Simulation summary

r2SCAN gives RbC2N7O6 (P-1) a highest polar longitudinal frequency of 1667 cm-1. r2SCAN gives orthorhombic Ba$_5$(BO$_3$)$_3$Cl (C222$_1$) a highest polar longitudinal frequency of 1317 cm-1. r2SCAN gives CuMgRhF6 (P42nm) a highest polar longitudinal frequency of 521 cm-1. r2SCAN and HSE06 gives monoclinic Gd$_2$RuO$_6$ (C2/c) a highest polar longitudinal frequency of 817 cm-1. r2SCAN predicts that Ba2GeS3F2 (Pnma) has a highest polar longitudinal frequency of 466 cm-1. r2SCAN+U and HSE06 predicts that tetragonal Sr$_2$CrZrO$_6$ (I4/m) has a highest polar longitudinal frequency of 788 cm-1. r2SCAN gives brannerite CdV$_2$O$_6$ a highest polar longitudinal frequency of 969 cm-1. r2SCAN predicts that thenardite-type Cd$_2$SiO$_4$ has a highest polar longitudinal frequency of 971 cm-1.